Compound  System  Theory  Remark  Result
the reaction Si2H6* → SiH3SiH2* + H* on Ru(10-15) precovered with 2.4 Me-amd per nm²  1.69 nm² cell, Me-amd: N,N'-dimethylacetamidinate  RPBE//rev-vdW-DF2  an adsorbate has partly split; an adsorbed state may be short-lived; it may split as it lands  activation energy (E_a) relative to the adsorbed reactant state 0.06 eV
elementary step CH2CHCHCH2* → CH2CHCCH2* + H* on O-covered Rh(211) with 5.6 preadsorbed O atoms per nm²  cell cross-section 1.07 nm^2  RPBE//rev-vdW-DF2  the layer rearranges into a higher form than its reference, and a lower one may exist; the search may have missed a lower arrangement of the layer  activation energy (E_a) relative to the adsorbed reactant state 1.40 eV; reverse reaction barrier with respect to separately adsorbed products 0.45 eV; ΔE_TS relative to the clean surface (gas-phase reference for both) 1.02 eV
the reaction HCOOH* → COOH* + H* on Ir(111) precovered with 1.9 (Cp) per nm²  1.61 nm² cell  rev-vdW-DF2  this method missed its lab check on clean surfaces' barriers; the layer has a lower arrangement that the search missed  activation energy (E_a) relative to the adsorbed reactant state 0.48 eV; reverse reaction barrier with respect to separately adsorbed products 1.34 eV